- Er4Ni7Ge6 (erbium nickel germanide) [Im-3m]: PBE average volume per atom 15.9 Å³/atom
- intermetallic WPd [P4/mmm]: PBE Debye temperature from elastic constants 354.0 K
- Al2NP [R3m], +1% uniaxial strain along [1-100], other dimensions held: LDA E(ε) − E(0) 0.703 meV/atom, uniaxial normal stress (compression negative) 1.706 GPa
- HfZr2TaSe8 [C2/m]: rev-vdW-DF2 formation energy from the elements -1.22 eV per atom